Computed values

TiWAl6 in P4/mmm, tetragonal, substitutional niobium impurity at the titanium site (Nb_Ti), substituted fraction x = 1/4
functional: DFT-PBE
density of states within about 0.4 eV of the Fermi level: 0.344 states/eV per atom

Si5C3Ge2 in Cm, monoclinic
functional: DFT-PBE
density of states within about 0.4 eV of the Fermi level: 0.203 states/eV per atom

TaMo3S5Te3 in Pm
functional: PBE+D3(BJ)
density of states within about 0.4 eV of the Fermi level: 0.306 states/eV per atom

GeSb2Te4 (GST-124) in R-3m, rhombohedral, neutral tellurium vacancy (V_Te) (next to 3 Sb and 3 Te), 28-atom host supercell
functional: DFT-PBEsol
density of states within about 0.4 eV of the Fermi level: 0.520 states/eV per atom

MoW2Al in Imm2
functional: r2SCAN+rVV10
density of states within about 0.4 eV of the Fermi level: 0.593 states/eV per atom

CoAl7 in P-6m2, hexagonal
functional: DFT-PBE
density of states within about 0.4 eV of the Fermi level: 0.483 states/eV per atom
spin polarisation near the Fermi level: -5.96 %
largest spin moment on one atom: 0.388 μB

RbKBa6 in P-6m2
functional: DFT-PBE
density of states within about 0.4 eV of the Fermi level: 1.125 states/eV per atom

TaNb2N3 in P-6m2, hexagonal
functional: PW91
remark: doubtful: the average over energy may be far from the value at the Fermi level itself, and can even change the other way
density of states within about 0.4 eV of the Fermi level: 0.109 states/eV per atom

TiTa3Mo4 in Cmm2, orthorhombic, substitutional hafnium impurity at the molybdenum site (Hf_Mo) (site 4 of 4), doped with 25% hafnium
functional: DFT-r2SCAN
density of states within about 0.4 eV of the Fermi level: 1.013 states/eV per atom

SnSiC2 in Imm2
functional: DFT-PBE
density of states within about 0.4 eV of the Fermi level: 0.329 states/eV per atom
highest zone-centre vibration of the computed cell: 1256 cm⁻¹

IrSe2 (iridium(IV) selenide) in C2/m, monoclinic
functional: DFT-r2SCAN
density of states within about 0.4 eV of the Fermi level: 0.267 states/eV per atom

ordered Hf0.5Zr0.5N in P-6m2, hexagonal, substitutional sodium impurity at the hafnium site (Na_Hf), doped with 25% sodium
functional: DFT-PBE
remark: doubtful: the average over energy may be far from the value at the Fermi level itself, and can even change the other way
density of states within about 0.4 eV of the Fermi level: 0.301 states/eV per atom

Ti6CP5 in P2/m, monoclinic, substitutional oxygen impurity at the phosphorus site (O_P) (site 2 of 3), doped with 10% oxygen
functional: DFT-PBEsol
density of states within about 0.4 eV of the Fermi level: 0.568 states/eV per atom

ordered Si0.5Ge0.375Sn0.125 in P3m1, trigonal, substitutional aluminum impurity at the silicon site (Al_Si) (next to 4 Si), doped with 6.25% aluminum
functional: DFT (LDA)
density of states within about 0.4 eV of the Fermi level: 0.093 states/eV per atom

ordered W0.75Mo0.25Si2 in P2/m, monoclinic, substitutional germanium impurity at the silicon site (Ge_Si) (site 4 of 4), substituted fraction x = 1/16
functional: DFT-PBEsol
density of states within about 0.4 eV of the Fermi level: 0.136 states/eV per atom

ordered W0.5Mo0.5B2 in R3m, rhombohedral, substitutional carbon impurity at the boron site (C_B) (site 3 of 4), doped with 6.25% carbon
functional: MS2
density of states within about 0.4 eV of the Fermi level: 0.289 states/eV per atom

TaNbVN3 in P3m1, neutral V vacancy, 24-atom cell
functional: LAK
density of states within about 0.4 eV of the Fermi level: 0.284 states/eV per atom
spin polarisation near the Fermi level: 48.94 %
net spin moment of the cell: 1.455 μB
largest spin moment on one atom: 0.616 μB

TaMoS3Se in P3m1, trigonal
functional: r2SCAN+SOC
density of states within about 0.4 eV of the Fermi level: 0.331 states/eV per atom

Ba2Pd4P2SbAs in I4mm
functional: DFT-PBEsol
remark: doubtful
density of states within about 0.4 eV of the Fermi level: 0.409 states/eV per atom

ZrAlB4 in Pmmm, neutral Al-on-Zr antisite, 24-atom cell
functional: DFT-PBE
density of states within about 0.4 eV of the Fermi level: 0.189 states/eV per atom

HfNbW2C3 in R3m
functional: DFT-PBE
density of states within about 0.4 eV of the Fermi level: 0.286 states/eV per atom

hcp zinc metal in P63/mmc, hexagonal
functional: DFT (LDA)
density of states within about 0.4 eV of the Fermi level: 0.217 states/eV per atom

ordered Sn0.9Si0.1 in R3m, rhombohedral, substitutional aluminum impurity at the tin site (Al_Sn) (site 1 of 9), doped with 11.1% aluminum
functional: DFT-r2SCAN
density of states within about 0.4 eV of the Fermi level: 0.247 states/eV per atom

ZrNi4Zn in F-43m, neutral Zr vacancy, 24-atom cell
functional: DFT-PBE
density of states within about 0.4 eV of the Fermi level: 0.757 states/eV per atom

TiTaSi2 in P-6m2, hexagonal, substitutional molybdenum impurity at the tantalum site (Mo_Ta), substituted fraction x = 1/9
functional: DFT-PBEsol
density of states within about 0.4 eV of the Fermi level: 0.514 states/eV per atom

Co3PtSi4 in R3, Zn substituting for Co, 1 in 12
functional: DFT-r2SCAN
remark: doubtful: the average over energy may be far from the value at the Fermi level itself, and can even change the other way
density of states within about 0.4 eV of the Fermi level: 0.364 states/eV per atom

W2Nb2SeS3Te4 in P3m1
functional: r2SCAN+rVV10+SOC
remark: doubtful: the average over energy may be far from the value at the Fermi level itself, and can even change the other way
density of states within about 0.4 eV of the Fermi level: 0.426 states/eV per atom

B2 MgAu in Pm-3m, cubic, substitutional palladium impurity at the gold site (Pd_Au), substituted fraction x = 1/16
functional: MS2
density of states within about 0.4 eV of the Fermi level: 0.269 states/eV per atom

Hf2CH in R-3m, rhombohedral, substitutional oxygen impurity at the carbon site (O_C), substituted fraction x = 1/7
functional: rSCAN
density of states within about 0.4 eV of the Fermi level: 0.405 states/eV per atom

NaTl-type LiZn in Fd-3m, cubic, substitutional lead impurity at the zinc site (Pb_Zn), substituted fraction x = 1/16
functional: DFT (LDA)
density of states within about 0.4 eV of the Fermi level: 0.297 states/eV per atom

C15 LaNi2 in Fd-3m, cubic, substitutional platinum impurity at the nickel site (Pt_Ni), substituted fraction x = 1/16
functional: DFT-PBE
density of states within about 0.4 eV of the Fermi level: 0.697 states/eV per atom

TiPtSe4 in P-3m1
functional: GFN1-xTB (tight binding)
remark: doubtful: it relaxed to a cell whose proportions differ from the given one's by over 8%
density of states within about 0.4 eV of the Fermi level: 0.909 states/eV per atom